Calculated properties

Ir2MoIn [P4/mmm] by r2SCAN -> interband ε2 (3 eV) 18, interband ε2 (5 eV) 11
Y3Pt12Zn [P4/mmm] by r2SCAN -> interband ε2 (0.5 eV) 75, interband ε2 (0.75 eV) 48, interband ε2 (1 eV) 31, interband ε2 (1.25 eV) 26, interband ε2 (1.5 eV) 19, interband ε2 (2 eV) 22